Calculated properties

- the gas-phase ion-pair formation e⁻ + SiBr(NMe2)2 → Si(NMe2)2⁺ + Br⁻ + e⁻: B2GP-PLYP-D3(BJ)//ωB97X-D3(BJ) (remark: not checked against measurements) thermochemical reaction threshold ΔE(0 K) 6.38 eV
- gas-phase electron-impact dissociative ionization SnCl₂(OH) + e⁻ → Cl⁺ + SnCl(OH) + 2e⁻: ωB97M-V//ωB97X-D3(BJ) (remark: not checked against measurements) thermochemical reaction threshold ΔE(0 K) 14.76 eV
- gas-phase electron-impact dissociative ionization Ru(N₂) + e⁻ → Ru⁺ + N₂ + 2e⁻: r2SCAN-D4//ωB97X-D3(BJ) (remark: not checked against measurements; an atom's spin-orbit lowering may be too small) thermochemical reaction threshold ΔE(0 K) 8.47 eV
- the gas-phase dissociative ionization e⁻ + AsFCl2 → AsFCl + Cl⁺ + 2 e⁻: B2GP-PLYP-D3(BJ)//ωB97X-D3(BJ) (remark: not checked against measurements) thermochemical reaction threshold ΔE(0 K) 16.14 eV
- gas-phase ion-pair formation e⁻ + GeMe2Et → GeMe2⁻ + C2H5⁺ + e⁻: CCSD(T)//ωB97X-D3(BJ) (remark: not checked against measurements) thermochemical reaction threshold ΔE(0 K) 9.47 eV
- gas-phase ion-pair formation e⁻ + TaCl3(OtBu) → TaCl3⁻ + OtBu⁺ (rearranged) + e⁻: r2SCAN-D4//ωB97X-D3(BJ) (remark: not checked against measurements; a ground state's spin is unsure) thermochemical reaction threshold ΔE(0 K) 9.28 eV
- dissociative electron capture by gaseous RuH₂(CO)₂ to form the RuH₂(CO)⁻ anion and neutral CO: r2SCAN-D4//ωB97X-D3(BJ) (remark: not checked against measurements) thermochemical reaction threshold ΔE(0 K) 0.88 eV
- dissociative attachment of a free electron to NbOBr₃ (gas phase, products NbOBr₂⁻ and Br): CCSD(T)//ωB97X-D3(BJ) (remark: not checked against measurements; some of this molecule's thresholds have a large triples correction) thermochemical reaction threshold ΔE(0 K) 1.54 eV
- gas-phase dissociative electron attachment e⁻ + Ir(iPr-amd)(CO)2 → Ir(CO)2⁻ + iPr-amd, iPr-amd: N,N'-diisopropylacetamidinato: r2SCAN-D4//ωB97X-D3(BJ) (remark: not checked against measurements) thermochemical reaction threshold ΔE(0 K) 2.27 eV
- dissociative attachment of a free electron to WF₅(SH) (gas phase, products WF₄(SH)⁻ and F): ωB97M-V//ωB97X-D3(BJ) (remark: not checked against measurements; a ground state's spin is unsure) thermochemical reaction threshold ΔE(0 K) 1.98 eV
- gas-phase dissociative ionization e⁻ + RhCp(CO)(NMe3) → RhCp(NMe3) + CO⁺ + 2 e⁻: r2SCAN-D4//ωB97X-D3(BJ) (remark: not checked against measurements) thermochemical reaction threshold ΔE(0 K) 16.37 eV
- VF₃⁺ + O + 2e⁻ channel in electron ionization of gaseous VOF₃: ωB97M-V//ωB97X-D3(BJ) (remark: not checked against measurements; unsure, as CCSD(T) disagrees) thermochemical reaction threshold ΔE(0 K) 15.39 eV
- the gas-phase ion-pair formation e⁻ + Nb(NtBu)(OH)2 → Nb(NtBu)(OH)⁺ + OH⁻ + e⁻: PBE0-D3(BJ)//ωB97X-D3(BJ) (remark: not checked against measurements) thermochemical reaction threshold ΔE(0 K) 9.88 eV
- electron-impact dissociative attachment of TaOF₂ gas forming TaF₂ and O⁻: B2GP-PLYP-D3(BJ)//ωB97X-D3(BJ) (remark: not checked against measurements; a ground state's spin is unsure) thermochemical reaction threshold ΔE(0 K) 6.77 eV
- the gas-phase dissociative electron attachment e⁻ + PH(NHMe)2 → P(NHMe)2⁻ + H: r2SCAN-D4//ωB97X-D3(BJ) (remark: not checked against measurements) thermochemical reaction threshold ΔE(0 K) 2.72 eV
- the gas-phase dissociative ionization e⁻ + AlH3(SMe2) → AlH3 + Me2S⁺ + 2 e⁻: ωB97M-V//ωB97X-D3(BJ) (remark: not checked against measurements) thermochemical reaction threshold ΔE(0 K) 9.44 eV
- gas-phase DI process e⁻ + SiH(OH)₃ → 2e⁻ + SiH(OH)₂⁺ + OH: ωB97M-V//ωB97X-D3(BJ) (remark: not checked against measurements) thermochemical reaction threshold ΔE(0 K) 12.53 eV
- dissociative electron capture by gaseous FeH₂(CO) to form the FeH₂⁻ anion and neutral CO: CCSD(T)//ωB97X-D3(BJ) (remark: not checked against measurements; a ground state's spin is unsure) thermochemical reaction threshold ΔE(0 K) -0.48 eV
- dissociative electron capture by gaseous ScCl₂(NCO) to form the ScCl₂⁻ anion and neutral NCO: r2SCAN-D4//ωB97X-D3(BJ) (remark: not checked against measurements) thermochemical reaction threshold ΔE(0 K) 3.79 eV
- dissociative electron attachment to gas-phase GeCl(NH₂)₂ forming NH₂⁻ and GeCl(NH₂): B2GP-PLYP-D3(BJ)//ωB97X-D3(BJ) (remark: not checked against measurements) thermochemical reaction threshold ΔE(0 K) 0.78 eV
- dissociative attachment of a free electron to BBr₃ (gas phase, products BBr₂⁻ and Br): B2GP-PLYP-D3(BJ)//ωB97X-D3(BJ) (remark: not checked against measurements) thermochemical reaction threshold ΔE(0 K) 2.70 eV
- the gas-phase dissociative ionization e⁻ + GeFBr3 → GeBr3 + F⁺ + 2 e⁻: B2GP-PLYP-D3(BJ)//ωB97X-D3(BJ) (remark: not checked against measurements) thermochemical reaction threshold ΔE(0 K) 22.29 eV
- the gas-phase dissociative ionization e⁻ + C2H3F → CHF=CH + H⁺ + 2 e⁻, parent molecule: fluoroethylene: r2SCAN-D4//ωB97X-D3(BJ) thermochemical reaction threshold ΔE(0 K) 18.29 eV
- gas-phase ion-pair formation e⁻ + SiH2(NEt2) → SiH(NEt2)⁺ + H⁻ + e⁻: B2GP-PLYP-D3(BJ)//ωB97X-D3(BJ) (remark: not checked against measurements) thermochemical reaction threshold ΔE(0 K) 9.31 eV